At the r2SCAN meta-GGA level, AgIn4Zn3Zr4 in No. 44 shows an average distance d_avg from Zn to the 11 nearest atoms of 3.004 Å.